First-principles data

[DFT-r2SCAN] 4H-SiC (P63mc) with Zn on 6.25% of the Si sites (3.0×10²¹ cm⁻³), periodic array of neutral dopants, site beside 4 C (hexagonal), at the undoped r2SCAN lattice, site symmetry 3m, no spin-orbit coupling (remark: not checked against measurements; another form is close in energy, and other methods may prefer it; its carriers are neither clearly free nor bound; the valence band edge is ill-defined): computed center energy of the second-lowest minority-spin in-gap band relative to Ev = 0.49 eV, computed lower band edge of the second-lowest minority-channel impurity band in the gap above EV = -0.05 eV, computed top of the second-lowest in-gap impurity band (minority spin) vs. VBM = 0.87 eV, filling of the second-lowest minority-spin impurity band in the gap = 6 %, share of the second-lowest minority-spin impurity band in the gap residing on Zn = 19 %, contribution from atoms neighbouring the Zn impurity to the second-lowest-lying minority-spin defect band in the gap = 57 %
[LAK on r2SCAN geometries] hexagonal SiC (4H, P6₃mc) containing 7.6×10²⁰ Be atoms/cm³ in place of 1.56% of the C atoms, periodic neutral impurity centers of 3m symmetry, pseudo-cubic site with a first shell of 4 Si, pristine r2SCAN lattice vectors, non-SOC calculation (remark: not checked against measurements; another form is close in energy, and other methods may prefer it; the valence band edge is ill-defined): computed center energy of the second-lowest minority-spin in-gap band relative to Ev = 1.59 eV, computed lower band edge of the second-lowest minority-channel impurity band in the gap above EV = 1.37 eV, computed top of the second-lowest in-gap impurity band (minority spin) vs. VBM = 1.77 eV, filling of the second-lowest minority-spin impurity band in the gap = 0.0 %, share of the second-lowest minority-spin impurity band in the gap residing on Be = 26 %, contribution from atoms neighbouring the Be impurity to the second-lowest-lying minority-spin defect band in the gap = 34 %
[TASK on r2SCAN geometries] 3C-SiC:Tl (F-43m, [Tl] = 3.0×10²¹ cm⁻³, 6.25% of C sites), without spin-orbit coupling, periodic arrangement of neutral dopant atoms, undoped bulk r2SCAN cell dimensions (remark: not checked against measurements; the valence band edge is ill-defined): computed center energy of the second-lowest minority-spin in-gap band relative to Ev = 1.76 eV, computed lower band edge of the second-lowest minority-channel impurity band in the gap above EV = 1.31 eV, computed top of the second-lowest in-gap impurity band (minority spin) vs. VBM = 2.23 eV, filling of the second-lowest minority-spin impurity band in the gap = 72 %, share of the second-lowest minority-spin impurity band in the gap residing on Tl = 32 %, contribution from atoms neighbouring the Tl impurity to the second-lowest-lying minority-spin defect band in the gap = 24 %
[HSE06 on r2SCAN geometries] 3C-SiC:Be (F-43m, [Be] = 1.5×10²¹ cm⁻³, 3.12% of Si sites), neutral dopant in a 3m configuration, repeated periodically, cell clamped at the dopant-free r2SCAN lattice, SO coupling ignored (remark: not checked against measurements; another form is close in energy, and other methods may prefer it; its carriers are neither clearly free nor bound; the valence band edge is ill-defined): computed center energy of the second-lowest minority-spin in-gap band relative to Ev = 1.35 eV, computed lower band edge of the second-lowest minority-channel impurity band in the gap above EV = 1.07 eV, computed top of the second-lowest in-gap impurity band (minority spin) vs. VBM = 1.55 eV, filling of the second-lowest minority-spin impurity band in the gap = 0.0 %, share of the second-lowest minority-spin impurity band in the gap residing on Be = 8 %, contribution from atoms neighbouring the Be impurity to the second-lowest-lying minority-spin defect band in the gap = 49 %
[TASK on r2SCAN geometries] c-BN:Ge (F-43m) with Ge_N on 3.12% of N sites, 2.7×10²¹ cm⁻³, neutral dopant in a 3m configuration, repeated periodically, cell clamped at the dopant-free r2SCAN lattice, SO coupling ignored (remark: not checked against measurements; another form is close in energy, and other methods may prefer it): computed center energy of the second-lowest minority-spin in-gap band relative to Ev = 3.19 eV, computed lower band edge of the second-lowest minority-channel impurity band in the gap above EV = 2.89 eV, computed top of the second-lowest in-gap impurity band (minority spin) vs. VBM = 3.48 eV, filling of the second-lowest minority-spin impurity band in the gap = 0.0 %, share of the second-lowest minority-spin impurity band in the gap residing on Ge = 37 %, contribution from atoms neighbouring the Ge impurity to the second-lowest-lying minority-spin defect band in the gap = 27 %